DFT results

r2SCAN predicts that Sc2In3AlN6 in Fmmm has a longest In–X distance (X = first-shell neighbor) of 2.283 angstrom.
PBE predicts that Ba₃SrO₂Br₄ in Cm (on the lattice of Ba3SrO2I4) (remark: doubtful) has a hole effective mass m_h* harmonically averaged over directions of 5.001 m₀.
MACE-MPA-0 (machine-learned potential) gives MnNiS₂ in R-3m a compression modulus of 81 GPa.
LDA predicts that CuPt-ordered GaAlAs2 in R3m (-0.75% uniaxial strain along [0001]) has an average lateral strain of 0.156 %.
LAK predicts that SrAl₂Si₂ in P-3m1 (at 3 GPa) has a volume per atom of 22 Å^3/atom.
r2SCAN+D4 predicts that rock salt cadmium telluride has an electronic density of states near the Fermi level (within about 0.2 eV) of 0.342 states/eV per atom and a Fermi-surface average of v_F of 5.013 10⁵ m/s.
MACE-MPA-0 (machine-learned potential) predicts that Cs2Sn2Cl3I3 in P-4m2 has a lowest optical phonon frequency at Γ (imaginary shown as negative) of -132.4 cm⁻¹.
HSE06@PBE predicts that InGa₃S₄ in P3m1 has a calculated E_gap of 2.0 eV.